Simulation summary

With GGA-PBEsol, we obtain for wurtzite GaN with Mg on 12.5% of the cation sites and Sn on 12.5% of the cation sites (stress-free, one quasi-random Ga36Mg6Sn6N48 cell) (remark: the same calculation in r2SCAN+rVV10 missed its lab check) an ε_∞ perpendicular to c of 6.28 and an ε_zz^∞ (z ∥ c) of 6.58.
With HSE06 ΔSCF on r2SCAN geometries, we obtain for the nearest metal to an H on metal at an O vacancy holding one H (charge +1) in In-Ga-Zn oxide (amorphous, 10:1:1 metal atomic ratio) (remark: not checked against measurements; a learned potential made the glass; without the cell's charged background, about 0.2 eV higher per unit of positive charge) an In 3d XPS binding-energy shift from the element's average in the defect-free film (mean over 15 In-occupied sites) of 0.37 eV, a lowest shift in In 3d core-electron binding energy (ΔCEBE) among 15 indium sites, measured from the indium mean in the defect-free film of 0.14 eV, an In 3d core-level binding energy shift relative to the In average in the defect-free film (maximum over 15 sites where the atom is In) of 0.69 eV and an In 3d core-level binding energy shift relative to the In average in the defect-free film, averaged over the 10 sites bonded to 4 O and 1 H of 0.32 eV.
With HSE, we obtain for Cl_Si in diamond cubic silicon (Fd-3m, #227) (charge 0, spin 1/2, about C1 symmetry, nucleus: Si with 4 Si at 2.35 to 2.36 Å, 6.81 Å from the atom with the most spin) (remark: may be spin-contaminated) a N↑ − N↓ in the atom's Voronoi cell of -0.030 electrons, a spin-up minus spin-down s occupation in the atom's PAW sphere of -0.004 electrons, a l = 1 component of the spin population in the atom's PAW sphere of -0.005 electrons and an integrated d spin density inside the atomic PAW sphere of -0.002 electrons.
Calculations on the Va_O–W_Hf center in monoclinic hafnium oxide (charge -1, spin 3/2, on the O site with 3 Hf at a mean 2.08 Å, about C1 symmetry, nucleus: W with 5 O at 2.02 to 2.68 Å, part of the defect and with the most spin) with HSE (remark: transition-metal guests' couplings missed their lab check; much of the isotropic part may be the PAW potential's error; the PAW potential made test molecules' isotropic parts too large; the orbital term is left out, and may be large; the isotropic part lacks core polarization; in a test radical the isotropic part was over 25% off the all-electron value) yield an isotropic component of the ¹⁸³W hyperfine interaction of -92.3 MHz.
With r²SCAN, we obtain for an O atom (neighbours Ga at 1.83 Å (which has 4 O), Ga at 1.87 Å (4 O), Ga at 2.18 Å (6 O); 2.01 Å from the defect) at an O vacancy (charge +2; the missing O was bonded to 2 Ga and 1 Zn; nearest metals Zn at 1.6 Å, Ga at 2.2 Å, Ga at 2.6 Å, Zn at 3.2 Å and Ga at 3.3 Å) in a-Ga-Zn-O (cation ratio Ga:Zn = 1:1) (remark: not checked against measurements; a learned potential made the glass; includes a lasting rearrangement of the glass; without the cell's charged background, about 0.2 eV higher per unit of positive charge; with the core hole its sign may differ) an initial-state chemical shift of the O 1s binding energy from its mean in the defect-free film of 0.40 eV and an initial-state chemical shift of the O 1s XPS binding energy from the same atom's defect-free value of 1.04 eV.
With LDA on r2SCAN+rVV10 geometries, we obtain for a ferroelectric Pca2_1 HfO2(001) film sandwiched between W(110) electrodes under short-circuit conditions (body-centred cubic W strained onto a film of 8 cation planes, atomically abrupt contacts, single-domain state, zero of polarisation at cubic fluorite) (remark: the same calculation in r2SCAN+rVV10 missed its lab check; includes any change in the interface's bonding) an n-type Schottky barrier for P away from the electrode relative to P toward it of -0.44 eV.
With r2SCAN+rVV10, we obtain for the band of the O-H stretch of hydrogen-bonded OH2 bonded to Mg (one mode per cell) at the reacting site before the step Mg-O-H* + Hf(NMe2)4 → Mg-O-Hf(NMe2)3* + HNMe2 (earlier: MgCp2 binds at O-H and loses Cp as CpH, then H2O replaces the grafted group's Cp with OH, releasing CpH) on SiO2(101) (α-cristobalite, 4.9 single silanols/nm²) (A_cell = 1.6 nm²) (remark: such values missed their lab check in r2SCAN+rVV10; other bonds also changed, which the equation doesn't show; rough for a hydrogen-bonded group) a band position with Morse anharmonic correction of 2997 cm-1.
Calculations on Al on Si's site next to P on Si's site in Si2N2O (Cmc21) (in its lowest form at each charge) with HSE (remark: not checked against measurements) yield a donor level (+1/0) above E_v of 0.20 eV, a d(E_T − E_V)/dp, +1/0 level of 13 meV/GPa and a ∂(E_CBM − ε(+1/0))/∂P of 45 meV/GPa.
With r2SCAN ΔSCF on r2SCAN+rVV10 geometries, we obtain for a surface N atom (bonded to 3 Al, and to Al of the adsorbate; 1.7 Å below the adsorbate-free surface's top heavy atom) beside the adsorbed product of the step N-AlMe2* + N2H4 → N-AlMe(NHNH2)* + CH4 (earlier: AlMe3 monomer binds at N-H and loses Me as CH4) on AlN (10-10) face with all top aluminum sites singly occupied by NH2 and all top nitrogen sites singly occupied by hydrogen (areal coverage of 1.08 per square nanometer) (remark: its lab check passed, but had no case like this; the product may have lower forms) an E_B(N 1s) (adsorbate-free surface E_vac = 0, calibrated to one experimental line) of 400.93 eV, a XPS chemical shift of N 1s from the substrate component of 0.06 eV, a N 1s core-level shift excluding final-state screening, relative to the same line of the substrate of -0.02 eV and a N 1s final-state shift vs. the substrate line of 0.08 eV.
With ωB97X-D3(BJ), we obtain for gaseous ScCl3(NCMe)⁻ (doublet, rearranged, anion of: (acetonitrile)trichloroscandium) a zero-point energy of 1.349 eV.
With harmonic transition-state theory on r2SCAN+rVV10//rev-vdW-DF2, we obtain for CO loss from adsorbed Rh(hfac)(CO)2, Rh(hfac)(CO)2* → Rh(hfac)(CO)* + CO*, on Rh(211) at an Al precoverage of 5.6 nm⁻² (1.78 nm² cell, hfac: hexafluoroacetylacetonate) (remark: the same calculation in rev-vdW-DF2 missed its lab check on clean surfaces' barriers; the slab's lower magnetic state isn't used; may be too fast, as any rise to the separated fragments isn't counted) a log10 of the reaction probability per incident gas molecule at 300 °C of 0.0.
With RPBE ΔSCF on r2SCAN+rVV10 geometries, we obtain for an N atom (bonded to N, and to 2 Ta of the surface) of intact adsorbed N2 on clean, distorted cubic TaN(100) surface (areal coverage of 0.65 per square nanometer) (remark: its lab check passed, but had no case like this; the thin slab distorts; the surface is metastable, as it has a lower form; the slab is probably too thin, so it may be 0.4 eV off) a binding energy of the N 1s photoemission line (zero at the Fermi level, calibrated using one measured line) of 398.74 eV and a XPS chemical shift of N 1s from the substrate component of 0.29 eV.
Calculations on an F atom (bonded to Ga of the surface) of reacted F2 (split into F (on As) and F (on Ga)) on bare GaAs(110) (coverage 0.74 per nm²) with r2SCAN ΔSCF on r2SCAN+rVV10 geometries (remark: not checked against measurements; other products may be lower) yield a F 1s core-level shift with respect to F bound to another F in gaseous F2 of -8.60 eV, an initial-state part of the F 1s XPS chemical shift relative to fluorine bonded to one neighboring fluorine in F2 vapor of -5.00 eV and a final-state contribution ΔE_final to the F 1s BE shift from F bonded to a neighboring F in gaseous F2 of -3.60 eV.
Calculations on randomly distributed substitutional Mg on Al sites in nickel monoaluminide (Pm-3m, #221) (6.1 defects per 100 lattice sites, i.e. 12% of the Al sublattice) with GGA-PBEsol yield a Fermi-level DOS per atom of 0.44 states/(eV atom).
Calculations on a C atom (bonded to H, O and 2 C) of intact adsorbed iPrOH on clean GaN(10-10) surface (areal coverage of 1.01 per square nanometer) with HSE06 ΔSCF on r2SCAN+rVV10 geometries (remark: not checked against measurements; at best metastable, as a reacted form is lower) yield a C 1s binding energy shift with respect to C bonded to H, O and 2 C in the free isopropanol molecule of -0.49 eV.
With r²SCAN, we obtain for Co substituting on the Si site at the (211) twin interface in C11b-type WSi2 (solute swapped for a Si atom 2.5 Å from the plane of the boundary, one per 0.85 nm² of boundary area) (remark: not checked against measurements; may not be fully relaxed) a ΔE_seg from a substitutional site in bulk WSi2 (negative = attractive) of -0.17 eV.
Calculations on the Zn_Al–N_O center in alpha-alumina (R-3c, #167) (minimum-energy configuration at every charge state) with DD-r2SCAN (remark: not checked against measurements) yield a relaxation volume at charge -1, Fermi level at the top of the valence band of 7.7 Å^3 and a relaxation volume in charge state -1 with the Fermi level at the conduction band minimum of -0.3 Å^3.
With r²SCAN, we obtain for Pd_i in silicon carbodiimide nitride (Aea2, #41) (remark: the spin is unsure; a lower state may be missing) a number of unpaired spins in charge state +2 of 0.0, a number of unpaired spins in charge state +1 of 1, a number of unpaired spins in charge state 0 of 0.0, a number of unpaired spins in charge state -1 of 1, a number of unpaired spins in charge state -2 of 0.0 and an on-site magnetic moment of Pd in the +1 charge state, integrated over the PAW sphere of 0.73 μ_B.
Calculations on an In atom (neighbours O at 2.12, 2.13, 2.15, 2.29, 2.29 and 2.31 Å; nearest metal Ga at 2.96 Å) in a-In-Ga-O (cation ratio In:Ga = 1:1) (sample 8, generated by quenching, no defect introduced) with LAK ΔSCF on r2SCAN geometries (remark: not checked against measurements; a learned potential made the glass) yield an In 3d core-level shift (CLS) from the mean In binding energy in the pristine film of 0.12 eV.
With GGA-PBEsol, we obtain for the band of the wag of SH2 bonded to Zn (mixed with the rock of SH2 bonded to Zn; the higher in wavenumber of 2 such; one mode per cell) at the reacting site after the step S-H* + SiMe3(NMe2) → S-SiMe3* + HNMe2 on H2S/zb-ZnS(110) (one molecule per top-layer Zn, 1/3 dissociated into SH and H) (A_cell = 1.2 nm²) (remark: not checked against measurements; the product may have lower forms) an absolute IR intensity A per cell (E-field perpendicular to the surface) of 0.3 km/mol.
Calculations on the reaction ZrHCp2Cl* → ZrCp2Cl* + H* on Al-terminated D023-ZrAl3(110) with r2SCAN+rVV10//rev-vdW-DF2 (remark: the same calculation in rev-vdW-DF2 missed its lab check; an earlier saddle may be higher) yield an energy barrier for the surface reaction from the adsorbed initial state of 0.71 eV.
Calculations on a Ta atom (in C6H18N3Ta; bonded to 3 N, and to 2 O of the surface) of the adsorbed product of the step O-H* + O-Ta(NMe2)4* → (O)2Ta(NMe2)3* + HNMe2 (earlier: Ta(NMe2)5 binds at O-H and loses NMe2 as HNMe2) on amorphous Ta2O5 with 4.7 OH per nm² (coverage 0.79 per nm²) with r2SCAN ΔSCF on r2SCAN+rVV10 geometries (remark: not checked against measurements; one small patch, and a learned potential made the glass; the surface is metastable, as it has a lower form; the product may have lower forms; less sure for a transition metal in a compound) yield a core-level Ta 4f7/2 binding-energy shift relative to Ta bonded to 5 N in gaseous Ta(NMe2)5 of 0.91 eV, an initial-state part of the Ta 4f7/2 shift (relative to Ta bonded to 5 N in gaseous Ta(NMe2)5) of 1.59 eV and a final-state (screening) part of the Ta 4f7/2 shift (relative to Ta bonded to 5 N in gaseous Ta(NMe2)5) of -0.68 eV.
Calculations on hydrolytic cleavage of the silicon–nitrogen bond of the SiCN model compound SiF3-N(CH3)SiH3 by H3O⁺ in aqueous acid (1 M etchant, 3 more waters treated explicitly, associative channel) with ωB97M-V/SMD//B3LYP-D4 (remark: this method missed its lab check; in ωB97M-V/SMD it lies below a neighboring minimum, so is no barrier from that side) yield a Gibbs free energy change at 25 °C from the isolated reactants to the third transition state (transfer of hydrogen) of 14.5 kJ mol⁻¹.
Calculations on *CH2C(O)O + *O → *CHC(O)O + *OH on Ir(100) with RPBE//rev-vdW-DF2 (remark: not checked against measurements) yield a ΔE of reaction with adsorbates at infinite separation of -0.41 eV.
Calculations on interstitial H near the interface of SiO2 on the polar faces of Al0.25Ga0.75N (2.6 Å into the Al0.25Ga0.75N from interface 2, the N face, (000-1), of Al0.25Ga0.75N against SiO2, bonded to 1 N at charge +1, bonded to 3 Al at charge -1, Fermi level at the VBM of Al0.25Ga0.75N, against H2 molecules) with HSE (remark: one site in one model; the H stays a proton, with its electrons on the stack's own atoms; not checked against measurements) yield a formation energy of the defect with charge q = 0 of 2.18 eV.
With r²SCAN, we obtain for Ge_Ta in tantalum diboride (P6/mmm, #191) a net Bader charge of germanium of 0.78 e, an atomic magnetic moment of germanium of 0 μ_B, an Ω_rel of 3.3 Å^3, a closest Ge-B contact of 2.42 Å and a closest Ge-Ta contact of 3.10 Å.
Calculations on the product complex of the gas-phase abstraction Al(CH3CH(CH3)O)(CH3)2 + CF3 → Al(CH3CH(CH2)O)(CH3)2 + CHF3 (spin multiplicity 2) with ωB97X-D3(BJ) yield a carbon–hydrogen distance for the bond that the reaction cleaves of 2.89 Å, a C-H Mayer bond order (bond broken by the reaction) of 0.00, a r(C–H) for the bond made in the reaction of 1.10 Å and a Mayer bond order for the carbon–hydrogen bond established in the course of the reaction of 0.96.
With rev-vdW-DF2, we obtain for the reaction Ru(C2H5)Cp(CO)2* → Ru(C2H5)(CO)2* + (Cp)* on Ru(10-15) precovered with 8.9 CO per nm² (1.69 nm² cell) (remark: this method missed its lab check on clean surfaces' barriers; the barrier may be far too high, as the path may not begin at the reactant's lowest pose; DFT didn't follow the whole path) an energy barrier for the surface reaction from the adsorbed initial state of 1.11 eV.
With r2SCAN+rVV10, we obtain for a vacuum-separated Hf0.5Zr0.5O2 (011) slab containing 8 cation layers and constructed from the monoclinic structure (space group P21/c) (Hf and Zr ordered on alternate planes, 1 peroxide-forming O added to each side of the 38 Å² slab cell) (remark: not checked against measurements; rough) a triplet–singlet energy difference (positive when the singlet is lower) of 3.4 eV.
With r²SCAN, we obtain for near-interfacial oxygen vacancy in the Al2SiO5/GaN(0001) system (3.7 Å into a-Al2SiO5 from interface 2, N-face GaN(000-1)/a-Al2SiO5, site bonded to 1 Al and 1 Si) (remark: one site in one model; one charge is only metastable; includes a wider rearrangement of the stack; not converged with the cell's size; a lower structure may be missing; the same calculation in HSE06 missed its lab check) an E(+2/+1) − E_V, with E_V of GaN of 2.99 eV and an E(+2/0) − E_V, with E_V of GaN of 2.63 eV.
Calculations on the H_i–Nb_Zr center in monoclinic zirconia (charge +1, C1 symmetry, local vibrational mode: the highest of 2, mainly a stretch of O-H) with HSE06 at r2SCAN's lattice yield a harmonic vibrational wavenumber of 3546 cm-1.
Calculations on the reaction PH2* → PH* + H* on Cu(111) with r2SCAN+rVV10//rev-vdW-DF2 (remark: the same calculation in rev-vdW-DF2 missed its lab check) yield an energy barrier for the surface reaction from the adsorbed initial state of 0.52 eV.